Calculated properties

| Compound | Symmetry | Functional | Result |
|---|---|---|---|
| Br4IPd | P-1 | HSE06 | maximum absolute local magnetic moment on Pd (atomic-sphere integration) 0.51 μB; maximum absolute local magnetic moment on Br (atomic-sphere integration) 0.17 μB |
| C11H10ClNO3 | P21 | r2SCAN+rVV10 | average volume per atom 9.7 Å³/atom |